## CaLa2Zn3 (space group P4/mmm), Ag substituting for Zn (next to 4 Ca and 4 La), 1 in 12
HSE06 results
average DOS within approximately ±0.4 eV of the Fermi level: 0.630 states/eV per atom

## HfSnS₃Te (space group P3m1, No. 156), Sb substituting for S (site 2 of 3), 1 in every 12 substituted
HSE06+D3(BJ) results
remark: doubtful
average DOS within approximately ±0.4 eV of the Fermi level: 0.178 states/eV per atom

## (010) Pb₃CdSeTe₃ surface (space group Amm2, No. 38), thickness t = 8.8 Å
HISS results
remark: doubtful: it includes the strain energy of another functional's geometry
specific surface energy: 0.25 J/m^2

## Nb5Te4 (space group I4/m), (101) surface, 6.8 Å film
HSE06 results
remark: doubtful: it includes the strain energy of another functional's geometry
specific surface energy: 1.09 J/m^2